DFT results

Within ωB97M-V/SMD//B3LYP-D4, the aqueous cleavage of the Si-O bond of Si(OH)2-O in the ring Si(OH)2O(Si(OH)2O) (a cluster model of strained SiO2) by water (helped by H3PO4) (3 further explicit waters, etchant at 1 mol/L, associative path) (remark: this method missed its lab check) is found to have a gas-phase electronic contribution to the activation free energy at 25 °C of -125.4 kJ mol⁻¹, a continuum solvation component of the Gibbs free energy barrier at 25 °C of 82.5 kJ mol⁻¹, a zero-point vibrational energy (ZPVE) contribution to the Gibbs energy of activation at 25 °C of 13.3 kJ mol⁻¹, a thermal enthalpy term in the activation free energy at 25 °C of -5.6 kJ mol⁻¹ and an entropic barrier −TΔS‡ at 25 °C of 68.0 kJ mol⁻¹.
Within ωB97M-V/SMD//B3LYP-D4, aqueous-phase Si-N cleavage by HF + H3PO4 in Si(NHSiH3)3-NH2 (SiN cluster model) (3 further explicit waters, etchant at 1 mol/L, its parts already together, associative path) (remark: this method missed its lab check; ωB97M-V's Si-N barriers are far below those from measured etch rates) is found to have a gas-phase electronic contribution to the activation free energy at 25 °C of 79.2 kJ mol⁻¹, a continuum solvation component of the Gibbs free energy barrier at 25 °C of 0.4 kJ mol⁻¹, a zero-point vibrational energy (ZPVE) contribution to the Gibbs energy of activation at 25 °C of -8.9 kJ mol⁻¹, a thermal enthalpy term in the activation free energy at 25 °C of 1.1 kJ mol⁻¹ and an entropic barrier −TΔS‡ at 25 °C of -4.0 kJ mol⁻¹.
the aqueous cleavage of the In-O bond of In(OH)2(H2O)-OSn(OH)3 (a cluster model of an oxide of In, Ga, Zn or Sn, such as IGZO or ITO) by oxalic acid (3 further explicit waters, etchant at 1 mol/L, a path on which the metal first binds the new group) was studied in ωB97M-V/SMD//B3LYP-D4 (remark: this method missed its lab check; the metal has fewer neighbors than in many solids, so may react far more easily than its film; the metal may hold too few waters; ωB97M-V's barriers on metals are below measured ones; forms with a further bridge, which can be much lower, were left out), where its gas-phase electronic contribution to the activation free energy at 25 °C equals -56.9 kJ mol⁻¹, its continuum solvation component of the Gibbs free energy barrier at 25 °C equals 122.1 kJ mol⁻¹, its zero-point vibrational energy (ZPVE) contribution to the Gibbs energy of activation at 25 °C equals -7.9 kJ mol⁻¹, its thermal enthalpy term in the activation free energy at 25 °C equals 0.1 kJ mol⁻¹ and its entropic barrier −TΔS‡ at 25 °C equals -1.9 kJ mol⁻¹.
Within ωB97M-V/SMD//B3LYP-D4, acid attack by aqueous H3O⁺ on the silicon nitride model cluster Si(NHSiH3)(OH)2-NHSiH3 with hydrolysis of its Si–N bond (3 further explicit waters, etchant at 1 mol/L, associative path) (remark: this method missed its lab check; ωB97M-V's Si-N barriers are far below those from measured etch rates) is found to have a gas-phase electronic contribution to the activation free energy at 25 °C of -92.0 kJ mol⁻¹, a continuum solvation component of the Gibbs free energy barrier at 25 °C of 43.8 kJ mol⁻¹, a zero-point vibrational energy (ZPVE) contribution to the Gibbs energy of activation at 25 °C of 27.8 kJ mol⁻¹, a thermal enthalpy term in the activation free energy at 25 °C of -10.1 kJ mol⁻¹ and an entropic barrier −TΔS‡ at 25 °C of 77.0 kJ mol⁻¹.